Computed values

Rh2Pd13(100) [P-1, triclinic] (film thickness 9.0 Å) was studied in PBEsol, where its total magnetic moment per atom equals 0.17 Bohr magnetons per atom.
Within LDA, the (110) surface of MgY2Sc [P4mm] (14.9 Å film) (remark: doubtful: it includes the strain energy of another functional's geometry) is found to have a surface energy σ of 1.05 J m⁻².
Within HSE06, a (11-20) film of Ti2O3 (about 8 Å thick, with S for the outermost O) is found to have a density of states within about 0.2 eV of the Fermi energy of 0.210 states/eV per atom.
Within PBEsol, LaRuAsO [P4/nmm, tetragonal] is found to have a formation energy from the elements of -1.93 eV/atom.
SrRu2SiP(100) [I4mm, tetragonal] (film thickness 6.2 Å) was studied in HSE06, where its WF equals 3.85 eV.
A neutral Al interstitial in Mg9In2Al [P4/mmm] (48-atom cell, from the pure elements) was studied in PET-OMAD-S (machine-learned potential), where its E_form equals 1.49 eV.
Within HSE06, KCO2H(100) [Cmcm, orthorhombic] (film thickness 11.7 Å) is found to have a VBM depth below vacuum of 7.93 eV.
Zr10AlSn5 [Amm2, orthorhombic] (far configuration) was studied in PBEsol, where its density of states within about 0.4 eV of the Fermi energy equals 0.625 states/eV per atom and its defect–defect interaction energy (negative if attractive) equals 0.036 eV.
A neutral Sr vacancy (14-fold site) in Ba2Sr3In5Sn [P-6m2] (33-atom cell) was studied in r²SCAN, where its density of states within about 0.4 eV of the Fermi energy equals 0.403 states/eV per atom.
Within PBEsol, the neutral Mo_Al defect (site 4 of 4) in NbMoAg2Al4 [Pmm2, orthorhombic] (supercell of 32 atoms) is found to have a density of states within about 0.4 eV of the Fermi energy of 0.620 states/eV per atom.
The Sb_Ru defect in TiSi2-type RuAl2 (1 of 8 replaced) was studied in r²SCAN, where its cell length a equals 4.709 Å, its length of lattice vector b equals 8.141 Å, its lattice constant c equals 9.035 Å, its doped-site bond distance d_avg, averaged over the 10 nearest neighbours equals 2.780 Å and its atomic volume change ΔΩ/Ω0 equals 5.011 %.
The Zn_Al defect (next to 6 Al, 4 Co and 4 Cu) in CoNi2Cu2Al5 [P4mm, tetragonal] (1 of 20 replaced) was studied in MACE-MPA-0 (machine-learned potential), where its substitutional energy equals 0.66 eV.
InBiSe2 [R3m, rhombohedral] was studied in PET-OMat-S (machine-learned potential), where its average volume per atom equals 30.3 Å^3/atom.
Within vdW-DF-cx, the Al_Be defect in BeSnPAs [Cc, monoclinic] (1 of 8 replaced) (remark: doubtful: it includes the strain energy of another functional's geometry) is found to have a substitutional energy of 0.41 eV.
SnGe2Si2C [Cm, monoclinic] was studied in PET-OMAD-S (machine-learned potential), where its bulk modulus K equals 91 GPa.
MgZn2-type ScTc2(10-10) (film thickness 4.5 Å) was studied in HSE06, where its WF equals 3.64 eV.
Within r2SCAN+rVV10, the (100) surface of Rb2MnHgCl6 [Fm-3m] (7.2 Å film) (remark: not the ground state; doubtful: the run may have ended in a false, metastable or unconverged electronic or spin state) is found to have a total magnetic moment per atom of 0.30 Bohr magnetons per atom.
MnP-type WP(010) (film thickness 4.8 Å) was studied in r2SCAN+SOC, where its density of states within about 0.2 eV of the Fermi energy equals 0.473 states/eV per atom.
Within OFR2, the neutral Pd_Se defect in Pd2Se3 [R-3c, rhombohedral] (supercell of 30 atoms) is found to have a density of states within about 0.4 eV of the Fermi energy of 0.541 states/eV per atom.
Within PBEsol, Ti3Mo3Ge2Si(10-10) [P-62m, hexagonal] (film thickness 12.0 Å) is found to have a WF of 4.26 eV.
Within r²SCAN, a neutral Pt vacancy in Rh6PtGa [C2/m] (32-atom cell, from the pure elements) is found to have an E_form of 1.66 eV.
Ca2RuZn6(0001) [P-3m1, trigonal] (film thickness 5.8 Å) was studied in LDA, where its WF equals 3.50 eV.
Within PBEsol, CdPbAsP(010) [Cc, monoclinic] (film thickness 8.6 Å) is found to have a VBM depth below vacuum of 4.95 eV.
Sr4Ag(001) [I4/m, tetragonal] (film thickness 8.1 Å) was studied in PET-OMat-S (machine-learned potential), where its surface energy σ equals 0.39 J m⁻².
Na2Cu2ZrS4 [C2/m] was studied in HSE12s, where its calculated band-gap energy equals 0.91 eV.
The Si_In defect in BeInAlSe4 [I-4, tetragonal] (1 of 8 replaced) was studied in HSE06, where its calculated largest Eg near the Fermi energy equals 2.339 eV and its calculated energy of the lowest unoccupied state relative to the highest occupied state equals 0.000 eV.
Within HSE06, Na3LiWO5(100) [P-1, triclinic] (film thickness 10.4 Å) is found to have a calculated band-gap energy of 3.57 eV.
ordered Ta0.5Nb0.5WCo6 [Fmm2, orthorhombic] was studied in PBEsol, where its ρ equals 12.25 g/cm3, its average nearest-neighbor distance equals 2.477 Å, its cell length a equals 8.107 Å, its length of lattice vector b equals 10.16 Å, its lattice constant c equals 8.878 Å and its mean interatomic distance between tantalum and its 12 nearest neighbouring atoms equals 2.553 Å.
Within r²SCAN, the neutral V_Ru defect in LaRu2GeN [Cmcm, orthorhombic] (supercell of 30 atoms) is found to have an average displacement of first-nearest-neighbor atoms away from the defect site of 0.199 Å and a maximum host-atom displacement of 0.205 Å.
Within HSE06, MnNi5Zn6(001) [Immm, orthorhombic] (film thickness 5.6 Å) is found to have a total magnetic moment per atom of 0.35 Bohr magnetons per atom.
ordered Cu4Sn0.5Ge0.5 [P422, tetragonal] was studied in r²SCAN, where its calculated band-gap energy equals 0.00 eV.
Within HSE06, Y5RuCu4(110) [P4/mmm, tetragonal] (film thickness 9.6 Å) is found to have a WF of 3.34 eV.